First-principles data

Formula	System	Theory	Remark	r(Cl-B) [angstrom]	Chlorine–hafnium bond distance to the surface [angstrom]	Height h above the top non-H atom of the adsorbate-free slab [angstrom]
non-crystalline HfO2 carrying 6.7 OH per nm² of surface	Cl atom (bonded to B, and to Hf of the surface) of intact adsorbed BCl3, areal coverage of 0.84 per square nanometer	r²SCAN+rVV10	one small patch, and a learned potential made the glass; a bond of the surface opens	1.97	2.83	-0.9